Simulation summary

DFT (PBE) gives MoPt2Si3 [#26] a DOS near E_F (about ±0.4 eV) of 0.210 states/eV per atom.
PBE+D3(BJ) gives cadmium monosulfide (CdS) [#187] a DOS near E_F (about ±0.4 eV) of 0.177 states/eV per atom and a total energy per atom referenced to the zinc-blende (B3) structure of 261.5 meV/atom.
revTPSS predicts that pyrite-type silicon diphosphide has a DOS near E_F (about ±0.4 eV) of 0.124 states/eV per atom.
LAK predicts that TiTa2Co9 [#123] (at 2.5 gigapascals) has a DOS near E_F (about ±0.4 eV) of 0.741 states/eV per atom.
DFT-LDA gives Hf4AlN3 [#194] a DOS near E_F (about ±0.4 eV) of 0.241 states/eV per atom.
GFN1-xTB (tight binding) predicts that Mo6PbS8 [#148] (+3% biaxial strain parallel to (0001), zero out-of-plane strain) has a DOS near E_F (about ±0.4 eV) of 0.643 states/eV per atom, a strain energy of 17.49 meV/atom and an average in-plane normal stress (+ tensile, − compressive) of 4.286 GPa.
DFT (PBE) predicts that AgCuAs2Se2 [#31] (with the lattice vectors of AgCuAs2S2) has a DOS near E_F (about ±0.4 eV) of 0.145 states/eV per atom.
DFT (PBEsol) gives Mo6C5 [C2/m] (+3% uniaxial strain along [100], other dimensions held) a DOS near E_F (about ±0.4 eV) of 0.604 states/eV per atom, a strain energy of 10.82 meV/atom and a uniaxial tensile stress (negative in compression) of 10.74 GPa.
rev-vdW-DF2 predicts that NbW2MoS5Te3 [#6] (-1% (001) biaxial strain) has a DOS near E_F (about ±0.4 eV) of 0.384 states/eV per atom, a strain energy of 2.501 meV/atom and an average in-plane normal stress (+ tensile, − compressive) of -1.836 GPa.
DFT (PBE) predicts that KRu4O8 [#87] (+0.5% [001] uniaxial strain) has a DOS near E_F (about ±0.4 eV) of 0.683 states/eV per atom, a strain energy of 0.227 meV/atom and a uniaxial tensile stress (negative in compression) of 1.600 GPa.
DFT (r2SCAN) predicts that LiPdGaF6 [P-31c] (+2% biaxial strain in the (0001) plane) has a DOS near E_F (about ±0.4 eV) of 0.566 states/eV per atom, a strain energy of 2.845 meV/atom and an average in-plane normal stress (+ tensile, − compressive) of 2.190 GPa.
DFT (PBE) gives HfW3C2 [P63/mmc] a DOS near E_F (about ±0.4 eV) of 0.718 states/eV per atom.
DFT (r2SCAN) predicts that CaMg14Ta [P-6m2] has a DOS near E_F (about ±0.4 eV) of 0.541 states/eV per atom.
PW91 predicts that CsW2O6 [#227] has a DOS near E_F (about ±0.4 eV) of 0.506 states/eV per atom.
DFT (PBE) predicts that Fe2PtNi9 [#123] (-1% [100] uniaxial strain) has a DOS near E_F (about ±0.4 eV) of 1.091 states/eV per atom, a DOS spin polarization near E_F of -54.31 %, a largest atomic spin magnetic moment of 2.892 μ_B, a strain energy of 0.562 meV/atom and a uniaxial tensile stress (negative in compression) of -1.493 GPa.
DFT (PBEsol) predicts that Sr2FeO3F [P4/nmm] (remark: doubtful) has a DOS near E_F (about ±0.4 eV) of 0.260 states/eV per atom and a DOS spin polarization near E_F of -61.86 %.
optB88-vdW gives NbMoS3Se [P3m1] (at 6 GPa) (remark: doubtful) a DOS near E_F (about ±0.4 eV) of 0.364 states/eV per atom.
WC gives ordered Ta0.5Nb2.5CN2 [#12] (+1.6% (010) biaxial strain) a DOS near E_F (about ±0.4 eV) of 0.377 states/eV per atom.
DFT (PBE) gives ordered Sn0.5Ge0.25Si0.25Se2 [#47] a DOS near E_F (about ±0.4 eV) of 0.464 states/eV per atom.
DFT (r2SCAN) gives Au10InBi [C2] (-1.5% biaxial strain in the (100) plane) a DOS near E_F (about ±0.4 eV) of 0.273 states/eV per atom.
DFT (PBE) predicts that In3Au5O4 [C2/m] has a DOS near E_F (about ±0.4 eV) of 0.167 states/eV per atom.
DFT (PBEsol) predicts that Ta3Nb3CN5 [#99] has a DOS near E_F (about ±0.4 eV) of 0.397 states/eV per atom.
DFT (PBE) predicts that FeCo5Pt6 [Cmmm] (-1.5% biaxial strain in the (001) plane) has a DOS near E_F (about ±0.4 eV) of 1.139 states/eV per atom, a DOS spin polarization near E_F of -56.45 %, a largest atomic spin magnetic moment of 2.966 μ_B, a strain energy of 8.585 meV/atom and an average in-plane normal stress (+ tensile, − compressive) of -6.764 GPa.
WC predicts that RuCo2NiSi8 [#10] (-2.4% (100) biaxial strain) has a DOS near E_F (about ±0.4 eV) of 0.357 states/eV per atom.